We ran HSE06@PBE on a (1 1 0)-oriented surface of SiGeO₄ (space group I4₁md) (8.6 Å slab) and found that its calculated band gap is 4.96 eV.